Simulation summary

1. CrN (chromium(III) nitride) (P63/mmc, hexagonal): DFT-HSE06 calculated band-gap energy 1.25 eV
2. Pd3Se4 (Fd-3m): DFT-HSE06 calculated band-gap energy 0.00 eV
3. BaPu2O6 (P-31m): DFT-HSE06 calculated band-gap energy 2.38 eV
4. Be2MgSe3 (Cc, monoclinic): GW (G₀W₀@r2SCAN) calculated band-gap energy 4.40 eV
5. AuPdAg2I6 (P-1, triclinic): DFT-HSE06 calculated band-gap energy 0.51 eV
6. MoCr2MnO8 (Cmmm, orthorhombic): DFT-HSE06 calculated band-gap energy 0.00 eV
7. Ti8Zn2CaO19 (P1, triclinic): DFT-HSE06 calculated band-gap energy 4.34 eV
8. MnSnI4 (C2/m): DFT-HSE06 calculated band-gap energy 2.64 eV
9. ZrCoRbSe3 (P21/m, monoclinic): DFT-HSE06 calculated band-gap energy 0.97 eV
10. ZnAgSrBa (F-43m, cubic): DFT-r2SCAN calculated band-gap energy 0.00 eV
11. MgBa2Cl6 (P21/c, monoclinic): DFT-HSE06 calculated band-gap energy 6.99 eV
12. NbCuSe2 (P21/m, monoclinic): DFT-r2SCAN calculated band-gap energy 0.00 eV